Computed values

compound	space group	system	method	result
ScB3N4	Imm2	at p = 3 GPa	r2SCAN+rVV10	N(E) within ~0.2 eV of EF 0.181 states/eV per atom
TaC (tantalum carbide)	P63/mmc	from an initial WZ structure	PBEsol	N(E) within ~0.2 eV of EF 0.436 states/eV per atom; E − E_rocksalt 225.2 meV per atom
ordered TiS1.75Se0.25	R3m	at the lattice parameters of Ge4S7Se	PET-OMAD-S (machine-learned potential)	elastic modulus C44 26.05 GPa; Poisson's ratio (Voigt–Reuss–Hill average) 0.251; longitudinal acoustic velocity (polycrystalline average) 4.753 km s⁻¹; transverse elastic wave velocity in the polycrystal 2.740 km s⁻¹; elastic Debye temperature θD 338.6 K
half-Heusler FeTiTe	-	-	r2SCAN	hole conductivity effective mass (directional harmonic mean) 1.154 m_e; Voigt–Reuss–Hill shear modulus 83.60 GPa; modulus of elasticity (Hill average) 213.1 GPa; elastic modulus C11 300.9 GPa; elastic modulus C12 85.80 GPa